DFT results

| Formula | Space group | Method | Lowest zone-centre optic mode frequency (negative when imaginary) [cm^-1] |
|---|---|---|---|
| cubic Au1 Hf4 S8 | No. 216 | DFT (PBEsol) | 55.34 |